DFT-r2SCAN run on UPS (space group P4/nmm, no. 129) finished: electronic DOS in a window of about ±0.2 eV centered on the Fermi energy = 0.894 states/eV per atom, spin polarization P close to the Fermi level = 72.48 %, largest single-site spin moment (m_max) = 2.207 Bohr magnetons; vs expt.: ordered moment 1.6 μB (ZrSiS type, for U)
DFT-PBEsol run on FePt5Zn4 (space group P4/mmm, no. 123), (101) surface, 11.1 Å slab finished: work function = 4.5 eV
BLYP run on CrMo2CN2 (space group P-6m2, no. 187), (11-20) surface, 8.5 Å slab finished: work function = 3.9 eV
DFT-HSE06 run on potassium astatide (KAt) (space group Fm-3m, no. 225), (110) surface, 12.7 Å slab finished: average nearest-neighbor distance = 3.593 angstrom, slab thickness between the outermost nuclei = 10.39 angstrom, shortest interatomic distance = 3.540 angstrom
DFT-PBEsol run on skutterudite rhodium triphosphide, neutral Ar interstitial, cell size N_atoms = 32 finished: electronic DOS in a window of about ±0.4 eV centered on the Fermi energy = 0.126 states/eV per atom
r2SCAN+SOC run on Hf2TiNbSi8 (space group C222, no. 21), neutral Si-site vacancy (next to 2 Hf, 9 Si and 3 Ti), 36-atom host supercell, chemical potentials taken from the elemental phases (remark: doubtful: it includes the strain energy of another functional's geometry) finished: defect formation enthalpy ΔHf = 2.1 eV
DFT-r2SCAN run on Cu5Sn (space group F-43m), Cd substituting for Sn, 1 in 4 finished: lattice constant a = 6.846 angstrom, doped-site bond distance d_avg, averaged over the 16 nearest neighbours = 2.853 angstrom, volume change per atom = -0.201 %
HLE17 run on InGa4Al3N8 (space group P3m1, no. 156), neutral N-site vacancy (site 8 of 8), cell size N_atoms = 48 finished: computed widest gap in the density of states around EF = 1.624 eV, computed E_gap (HOMO-LUMO) = 0.000 eV